Calculated properties

compound & case & functional & remark & WF [eV] \\
\hline
GeBi$_2$Se$_2$Te$_2$ & 2D form, uniaxial strain ε$_{yy}$ = -1%, y in-plane and ⊥ shortest lattice vector & PW91 & doubtful & 4.50 \\